Simulation summary

* gas-phase reaction Al(iBu)3 → AlH(iBu)2 + Me2C=CH2: r²SCAN-D4//PBE0-D3(BJ) (remark: the same calculation in ωB97M-V missed its lab check; the saddle lies below the separated products) single-step barrier height in enthalpy at 298 K 86.5 kJ mol⁻¹